reaction Al(CH$_3$)$_2$ClI* + ScI$_2$* → Al(CH$_3$)ClI* + Sc(CH$_3$)I$_2$* on the Al/Sc-terminated Al$_3$Sc(111) surface by harmonic transition-state theory on rev-vdW-DF2 (remark: this method missed its lab check on barriers; close to its periodic image, so may depend on the cell's size; the barrier may be too low, as DFT didn't follow the whole path; only an estimate, as no saddle converged) → log10 of the reverse rate constant in s⁻¹ at 300 °C, per site at unit coverages -1.4